Computed values

ordered TiMo$_{0.5}$W$_{0.5}$PtAl$_5$ (Fmm2, No. 42), at 5 GPa; PET-OMAD-S (machine-learned potential); mean atomic volume 14 Å^3/atom
Ag2 Ga2 Mg1 Sr1 (P$\bar{3}$m1, No. 164); PET-OMat-S (machine-learned potential); mean atomic volume 22 Å^3/atom
BaScLiSSe2 (Cmcm); SevenNet-l3i5+D3(BJ) (machine-learned potential); mean atomic volume 23 Å^3/atom
Cu2 Ge1 O3 (Cc, No. 9); PBEsol; mean atomic volume 12 Å^3/atom